{"compound": "Pd5Zn4Al", "space_group": "No. 123", "system": "(110) face, 4.4 Å slab", "method": "BEEF-vdW", "N(E) within ~0.2 eV of E_F [states/eV per atom]": 0.451}
{"compound": "Ni2ZrGe2", "space_group": "No. 139", "system": "(100) face, 7.6 Å slab", "method": "DFT (PBEsol)", "N(E) within ~0.2 eV of E_F [states/eV per atom]": 0.966}
{"compound": "Hf2Ni4ZnAl", "space_group": "No. 164", "system": "(10-10) face, 3.5 Å slab", "method": "DFT (r2SCAN)", "remark": "doubtful", "N(E) within ~0.2 eV of E_F [states/eV per atom]": 0.841}
{"compound": "Ti4InSnC2", "space_group": "No. 187", "system": "(11-20) face, 4.7 Å slab", "method": "DFT (LDA)", "N(E) within ~0.2 eV of E_F [states/eV per atom]": 0.759}
{"compound": "Pt5Al", "space_group": "No. 123", "system": "(110) face, 9.8 Å slab", "method": "MGGAC", "N(E) within ~0.2 eV of E_F [states/eV per atom]": 0.858}
{"compound": "MgY2Sc", "space_group": "No. 123", "system": "(110) face, 7.4 Å slab", "method": "DFT (PBEsol)", "N(E) within ~0.2 eV of E_F [states/eV per atom]": 1.960}
{"compound": "Y3RhIn2Al3", "space_group": "No. 189", "system": "(10-10) face, 12.3 Å slab", "method": "optB88-vdW", "N(E) within ~0.2 eV of E_F [states/eV per atom]": 0.794}
{"compound": "AuNiSb", "space_group": "No. 216", "system": "(110) face, 6.4 Å slab", "method": "r2SCAN+rVV10", "remark": "doubtful", "N(E) within ~0.2 eV of E_F [states/eV per atom]": 0.536}
{"compound": "InAl3N2P2", "space_group": "No. 156", "method": "DFT (PBEsol)", "N(E) within ~0.2 eV of E_F [states/eV per atom]": 0.100, "polycrystalline shear modulus in the Voigt-Reuss-Hill approximation [GPa]": 45.99, "VRH Young's modulus [GPa]": 120.6, "elastic stiffness coefficient c11 [GPa]": 157.8, "elastic stiffness coefficient c12 [GPa]": 70.21, "elastic stiffness coefficient c13 [GPa]": 69.71}
{"compound": "Ti2Ni2Ga", "space_group": "No. 127", "system": "(101) face, 9.6 Å slab", "method": "HSE12s", "N(E) within ~0.2 eV of E_F [states/eV per atom]": 0.464}
{"compound": "WMo2AlN4", "space_group": "No. 156", "method": "DFT (r2SCAN)", "N(E) within ~0.2 eV of E_F [states/eV per atom]": 0.577}
{"compound": "La2PdAgGe2", "space_group": "No. 187", "system": "(11-20) face, 6.6 Å slab", "method": "WC", "N(E) within ~0.2 eV of E_F [states/eV per atom]": 0.808}